Simulation summary

## InZnNO in Pmc21, (010)-oriented surface, 17.4 Å thin film
r²SCAN results
surface energy: 1.73 J m⁻²

## TaLaCa2N4 in Pmn21, phosphorus atom occupying a nitrogen lattice site (site 3 of 3), 1 out of 16
r²SCANh results
theoretical maximum bandgap in the neighbourhood of the Fermi energy: 3.020 eV
theoretical E_gap (HOMO-LUMO): 3.020 eV

## Pb2TeO5 in C2/m
r²SCAN results
enthalpy of formation: -1.13 eV atom⁻¹

## AlTiN2 in R-3m, (11-20)-oriented surface, 8.7 Å thin film
r²SCAN results
electron work function: 3.83 eV